Q: What does TASK give for a V_O–2H complex near the Si₄O₅N₂/Si(001) interface (distance from interface 1 into the amorphous Si₄O₅N₂: 4.7 Å) (remark: one site in one model; a metastable level in HSE06; the passivant doesn't stay bonded at the defect; the same calculation in HSE06 missed its lab check)?
A: The +2/+1 CTL with respect to the VBM of Si is 0.13 eV.

Q: What does HSE06 give for interstitial oxygen near the interface between SiO₂ and Si(111) (depth of 5.6 Å in amorphous SiO₂ from interface 2, 2 Si neighbor(s) in charge state 0, 2 Si neighbor(s) in charge state -2) (remark: one site in one model; the defect moves or rebonds away from this site; its depth differs with its charge; this method missed its lab check)?
A: The 0/-2 CTL with respect to the VBM of Si is 0.07 eV, the E_C − E_t (0/-2, Si) is 1.06 eV, the (0/-2) charge transition level above the VBM of amorphous SiO₂ is 3.63 eV and the E_C − E_t (0/-2, a-SiO₂) is 3.84 eV.

Task: estimate the TASK result for H_i near the interfaces of Hf₀.₅Zr₀.₅O₂ with a SiO₂ interlayer on Si(001) (0.7 Å into the amorphous SiO2 from interface 2, the first interface of SiO2 with Hf0.5Zr0.5O2, bonded to 1 O at charge +1, bonded to 1 Hf + 1 Zr at charge -1) (remark: one site in one model; one charge is only metastable; the H stays a proton, with its electrons on the stack's own atoms; the same calculation in HSE06 missed its lab check).
Answer: +1/0 CTL with respect to the VBM of Si 1.48 eV

Q: What does HSE06 give for interstitial hydrogen near the interface between Al₂O₃ and Si(001) (7.9 Å inside the Si at interface 2, the lower (001) face against Al₂O₃, bonds to 2 Si in the +1 charge state and to 1 Si in the -1 charge state) (remark: one site in one model; its depth differs with its charge; this method missed its lab check)?
A: The +1/-1 CTL with respect to the VBM of Si is 0.78 eV, the E_C − E_t (+1/-1, Si) is 0.35 eV, the (+1/-1) charge transition level above the VBM of amorphous Al₂O₃ is 4.18 eV and the E_C − E_t (+1/-1, a-Al₂O₃) is 1.25 eV.

Q: What does HSE06 give for H_i near the interfaces of HfO₂ with a SiO₂ interlayer on Si(110) (0.6 Å into the Si from interface 1, the upper (110) face of Si against SiO₂, bonded to 1 Si at charge +1, bonded to 1 Si at charge -1) (remark: one site in one model; one charge is only metastable; this method missed its lab check)?
A: The +1/0 CTL with respect to the VBM of Si is 1.29 eV, the E_C − E_t (+1/0, Si) is -0.17 eV, the (+1/0) charge transition level above the VBM of amorphous SiO₂ is 4.83 eV, the E_C − E_t (+1/0, a-SiO₂) is 2.64 eV, the (+1/0) charge transition level above the VBM of amorphous HfO₂ is 4.15 eV and the E_C − E_t (+1/0, a-HfO₂) is 1.41 eV.

Q: What does HSE06 give for an N vacancy near the interface of Si3N4 on Si(111) (4.5 Å into the amorphous Si3N4 from interface 1, at a site bonded to 3 Si) (remark: one site in one model; one charge is only metastable; this method missed its lab check)?
A: The 0/-1 CTL with respect to the VBM of Si is -0.43 eV, the E_C − E_t (0/-1, Si) is 1.55 eV, the (0/-1) charge transition level above the VBM of amorphous Si₃N₄ is 1.04 eV and the E_C − E_t (0/-1, a-Si₃N₄) is 3.40 eV.

Q: What does HISS give for a near-interface Si2O≡Si• center with added S in HfO₂/Si(001) (depth 0.5 Å in the Si, upper (001) face against HfO₂, interface 1) (remark: one site in one model; a metastable level in HSE06; a lower structure may be missing; the passivant also bonds to other atoms; the defect moves or rebonds away from this site; the same calculation in HSE06 missed its lab check)?
A: The +1/0 CTL with respect to the VBM of Si is 0.59 eV.